Within r2SCAN+rVV10, trigonal CaMg<sub>2</sub>Sb<sub>2</sub> (0001) with a rhombohedral perovskite LaCuO<sub>3</sub> (01-12) overlayer (remark: this method failed a lab check: work of separation) is found to have a work of separation (WoS) of 3.62 J/m2. Within r2SCAN+rVV10, rhombohedral GeSb<sub>2</sub>Te<sub>4</sub> (0001) with a wurtzite-stannite Cu<sub>2</sub>HgSiS<sub>4</sub> (010) overlayer is found to have a work of separation (WoS) of 0.27 J/m2, a shortest nearest-neighbor distance across the interface of 3.51 Å and an interface dipole (ID) of 0.07 eV. Within r2SCAN+rVV10, P42/n Ag4SiO4(111) on I-42d CaGeN2(100) is found to have a work of separation (WoS) of 2.41 J/m2, a shortest nearest-neighbor distance across the interface of 1.87 Å and an interface dipole (ID) of -0.70 eV. Sr(001) on VB(111) (CrB structure) was studied in r2SCAN+rVV10, where its interfacial cleavage energy equals 1.99 J/m2, its W<sub>ad</sub> (capped at 2γ_metal) equals 0.84 J/m2, its equilibrium contact angle equals 0 ° and its interface spacing equals 2.22 Å. Within r2SCAN+rVV10, the Ag (001)–LaAlO<sub>3</sub> (10−10) (rhombohedral perovskite structure) interface (remark: this method failed a lab check: a work of adhesion's change between two substrates) is found to have an interfacial cleavage energy of 0.77 J/m2, a W<sub>ad</sub> (capped at 2γ_metal) of 0.77 J/m2 and an equilibrium contact angle of 114 °. Within r2SCAN+rVV10, Cmcm BaPd(010) on R-3c ScBO3(10-14) (remark: this method failed a lab check: work of separation) is found to have a work of separation (WoS) of 0.73 J/m2. Within r2SCAN+rVV10, hexagonal Sc<sub>5</sub>Ge<sub>3</sub> (0001) with a face-centered cubic Ag (111) overlayer is found to have a work of separation (WoS) of 2.27 J/m2, a shortest nearest-neighbor distance across the interface of 2.62 Å and a work function of the film minus that of the substrate of 1.93 eV. Within r2SCAN+rVV10, Fm-3m CoSi2(111) on C2/c Y2SiO5(20-1) (remark: this method failed a lab check: work of separation) is found to have a work of separation (WoS) of 1.28 J/m2.